* ordered TiSe0.5S0.5 [P-6m2, No. 187], (11-20) face, 6.6 Å film: PET-OMat-S (machine-learned potential) γ_surf 0.9 J/m^2
* LiNbO3 [C2/c, No. 15], (001) face, 14.7 Å film: r²SCAN γ_surf 2.3 J/m^2
* fcc Rh, (111) face, 8.7 Å film: PET-OMAD-S (machine-learned potential) γ_surf 2.2 J/m^2
* dhcp Co [P63/mmc], (10-10) surface, 8.6 Å film: LDA (remark: doubtful: it includes the strain energy of another functional's geometry) γ_surf 2.9 J/m^2; vs experimental value: Co (phase not stated): mean surface energy 2.282 J/m² (high temperature, printed temperature unit doubtful)
* wurtzite HgS, (11-20) face, 10.4 Å film: PBEsol (remark: doubtful: the cells may differ in a second way, such as a distortion that only some of them made, so their differences needn't come from the stated change) γ_surf 0.2 J/m^2
* YCu [Pm-3m, No. 221], (110) face, 14.7 Å film: PBE γ_surf 1.1 J/m^2
* ordered InSe0.5S0.5 [Pmn21, No. 31], (100) face, 4.1 Å film: PET-OMat-S (machine-learned potential) γ_surf 0.2 J/m^2
* CoCuSi2 [Pmn21, No. 31], (100) face, 6.8 Å film: PBE γ_surf 1.7 J/m^2
* NaCuO2 [C2/m], (010) surface, 8.3 Å film: r²SCAN γ_surf 2.1 J/m^2
* rhombohedral Ni3S2, (10-11) face, 4.1 Å film: PET-OMat-S (machine-learned potential) γ_surf 0.8 J/m^2
* ScMo2Ga4 [I4/mmm, No. 139], (101) face, 8.2 Å film: MACE-MPA-0 (machine-learned potential) γ_surf 1.4 J/m^2
* ordered SrZr0.5Ti0.5O3 [I4/m, No. 87], (100) face, 8.4 Å film: r²SCAN γ_surf 1.2 J/m^2
* TaWMo [Amm2, No. 38], (010) face, 6.8 Å film: PET-OMAD-S (machine-learned potential) γ_surf 3.2 J/m^2
* La3Ga [Pm-3m, No. 221], (111) face, 8.6 Å film: PBE γ_surf 0.7 J/m^2
* MnCo2 [P-3m1, No. 164], (0001) face, 17.6 Å film: PET-OMat-S (machine-learned potential) γ_surf 2.2 J/m^2
* PtPd2 [I4/mmm, No. 139], (001) face, 5.9 Å film: PET-OMat-S (machine-learned potential) γ_surf 1.6 J/m^2